DFT results

| compound | system | theory | remark | stable charge with the Fermi level at the VBM of Si0.75Ge0.25 [e] | stable charge with the Fermi level at the CBM of Si0.75Ge0.25 [e] |
|---|---|---|---|---|---|
| interstitial H near the SiO2/Si0.75Ge0.25(001) interface, with Si0.75Ge0.25 strained to match Si | host a-SiO2, depth from interface 1: 5.6 Å, bonded neighbors: 1 O at q = +1, 1 Si at q = -1 | HSE06 hybrid DFT | one site in one model; shallow levels aren't counted; its depth differs with its charge | 1 | -1 |